Computed values

* Nb5Mn3 [P4/mmm]: SCAN+rVV10 reflectance at 589 nm 63.97 %, refractive index at 589 nm 4.506, extinction coefficient at 589 nm 4.439, refractive index at 193 nm 1.025, extinction coefficient at 193 nm 3.003
* In3BN2P2 [P3m1], -1.2% biaxial strain in the (0001) plane: PET-OMAD-S (machine-learned potential) energy relative to the unstrained cell 2.733 meV/atom, mean in-plane stress, positive in tension -2.208 GPa
* YCoIn [C2/m]: HSE06 hybrid DFT (remark: doubtful: it relaxed to a cell whose proportions differ from the given one's by over 8%) volume 20.3 Å³/atom
* C6Br4O6Ru2 [C2/m], 4 GPa: optB88-vdW calculated band gap 2.15 eV
* HfSn4S4Se6 [P3m1]: r2SCAN+D3(BJ) hole mass (harmonic mean over directions) 0.586 m_e, median energy of the optical transitions 4.992 eV
* C20H28Cl2O4 [P2_1/c]: rVV10 formation energy -0.29 eV/atom
* Y2RePt3Si4 [P-4m2]: r2SCAN meta-GGA volume 17.1 Å³/atom
* HoFe3Cu2 [P6/mmm]: MACE-MPA-0 (machine-learned potential) shear modulus (Hill average) 53.48 GPa, Young's modulus (Hill average) 137.4 GPa, elastic constant C11 168.4 GPa, elastic constant C12 74.36 GPa, elastic constant C13 64.81 GPa, elastic constant C33 217.0 GPa
* YScSe2O6F2 [Pm], +1.6% isotropic strain within the (010) plane: TASK (remark: doubtful) electron effective mass 1.98 m_e
* Zr3Ni2Si3Ge [Cm]: PET-OMat-S (machine-learned potential) lowest optical phonon at the zone centre (negative if imaginary) 91.88 cm⁻¹
* GdCoSn2 [Cmmm]: DFT (PBEsol) volume 21.5 Å³/atom
* Zr2NiRu [Pmc2_1]: r2SCAN meta-GGA calculated band gap 0.00 eV